Calculated properties

Compound; Space group; Theory; Remark; Result
BaSr4Ca; P4/mmm, #123; hybrid DFT (HSE06); without LO-TO splitting; top optical phonon 127 cm⁻¹
SnSiO4; Pnc2, #30; DFT (LDA); -; hole mass (harmonic mean over directions) 1.792 m_e